First-principles data

| compound | symmetry | case | method | remark | highest phonon wavenumber at q = 0 (without LO–TO splitting) [cm⁻¹] |
|---|---|---|---|---|---|
| Mg2Pb3S5 | R-3m | +1% uniaxial strain along [1-100] | PBEsol | without LO-TO splitting | 315 |
| CuAgCoBr4 | I-4 | +1.5% uniaxial strain along [110] | HSE06 | without LO-TO splitting | 232 |